Calculated properties

With DFT-r2SCAN, we obtain for CdMgAsCl(11$\bar{2}$0) surface (space group P3m1, No. 156) (6.6 Å film) an average nearest-neighbor distance ⟨d$_{NN}$⟩ of 2.488 Å, a vertical distance between the film's topmost and bottommost nuclei of 4.936 Å and a separation of the closest pair of atoms of 2.450 Å.

With DFT-PBEsol, we obtain for orthorhombic MoGe$_2$(100) surface (6.3 Å film) an average nearest-neighbor distance ⟨d$_{NN}$⟩ of 2.567 Å, a vertical distance between the film's topmost and bottommost nuclei of 5.332 Å and a separation of the closest pair of atoms of 2.549 Å.

Calculations on CuPt-ordered InAs$_{0.5}$Sb$_{0.5}$(11$\bar{2}$0) surface (11.1 Å film) with DFT-PBEsol yield an average nearest-neighbor distance ⟨d$_{NN}$⟩ of 2.673 Å, a vertical distance between the film's topmost and bottommost nuclei of 9.765 Å and a separation of the closest pair of atoms of 2.608 Å.

Calculations on rock-salt LaS(001) surface (space group Fm$\bar{3}$m, No. 225) (5.8 Å film) with DFT-PBEsol yield an average nearest-neighbor distance ⟨d$_{NN}$⟩ of 2.873 Å, a vertical distance between the film's topmost and bottommost nuclei of 3.177 Å and a separation of the closest pair of atoms of 2.873 Å.